{"compound": "GdCuZn2", "space_group": "Cmcm, No. 63", "system": "155Gd Mössbauer spectrum", "method": "r²SCAN", "Gd IS (vs. SmPd3 source) [mm/s]": 0.34, "Mössbauer quadrupole coupling of gadolinium [mm/s]": 2.79, "electric field gradient Vzz at Gd [×10²¹ V/m²]": 6.35, "Gd quadrupolar asymmetry parameter ηQ": 0.87}
{"compound": "GdPd2Ge2", "space_group": "I4/mmm, No. 139", "system": "155Gd Mössbauer spectrum", "method": "r²SCAN", "Gd IS (vs. SmPd3 source) [mm/s]": 0.61, "Mössbauer quadrupole coupling of gadolinium [mm/s]": -0.47, "electric field gradient Vzz at Gd [×10²¹ V/m²]": -1.07, "Gd quadrupolar asymmetry parameter ηQ": 0.04}